Simulation summary

Compound, Space group, Theory, Theoretical smallest direct gap [eV]
trigonal Y6GaAlN8, "P3m1, #156", HSE06@PBE, 2.143